Simulation summary

Rh2Pd5Au6Hg2Cd12 (space group Cmmm) by DFT-r2SCAN → calculated density 12.54 g/cm3, energy relative to the most stable decomposition products 34 meV per atom, cohesive energy (E_coh) 2.70 eV atom⁻¹, total density of states (TDOS) at E_F 0.31 per eV per atom
ordered Sn0.5Ge0.5Se (space group R3m) by r2SCAN+rVV10 → calculated density 5.79 g/cm3, energy relative to the most stable decomposition products 64 meV per atom, cohesive energy (E_coh) 3.53 eV atom⁻¹
TlYMgS3 (space group Cmcm) by r2SCAN+rVV10 → calculated density 4.58 g/cm3, energy relative to the most stable decomposition products 115 meV per atom, cohesive energy (E_coh) 4.57 eV atom⁻¹
Ba4Pt2Bi (space group I-42d) by r2SCAN+rVV10 → calculated density 7.68 g/cm3, energy relative to the most stable decomposition products 91 meV per atom, cohesive energy (E_coh) 4.24 eV atom⁻¹, total density of states (TDOS) at E_F 0.76 per eV per atom